| crystal | symmetry | case | functional | result |
|---|---|---|---|---|
| Ge2MgO7Sr2 melilite | - | - | HSE | calculated E_g^dir 5.60 eV; crystallographic density D_x 4.24 g/cm3; E_compound − E_competing phases -18 meV per atom |
| triclinic MnO32Zr15 | P1 | - | r²SCAN | bulk modulus B_0 218 GPa |
| Ca2Zn15Al2 | R-3m | - | r²SCAN | shear modulus μ 56 GPa; Young's modulus E 137 GPa |
| orthorhombic Cs2Te2 | Pbam | - | r2SCAN+rVV10 | shear modulus μ 10 GPa; Young's modulus E 25 GPa |
| triclinic Bi16Ca16CrMg7 | P1 | - | r2SCAN+rVV10 | shear modulus μ 21 GPa; Young's modulus E 53 GPa |
| orthorhombic Al3Sb3Zr10 | Fmm2 | - | r²SCAN | crystallographic density D_x 6.51 g/cm3; cohesive energy E_c 5.25 eV atom⁻¹; total DOS at the Fermi energy 0.60 per eV per atom |
| Ag3In2 | P-3m1 | (10-11) surface | r²SCAN | surface formation energy 0.8 J/m2 |
| tetragonal Cd2CuGaTe4 | I-42m | - | DD-r2SCANH with spin-orbit coupling | excess of the smallest direct bandgap over the fundamental bandgap at the DD-r2SCANH level 0.00 eV |